rutile titanium dioxide (P4_2/mnm, tetragonal), magnesium interstitial | DD-RSH-CAM (remark: a lower state may be missing; this method missed its lab check) | double donor level (1+/2+) above Ev 3.52 eV | double donor level (1+/2+) below Ec 0.57 eV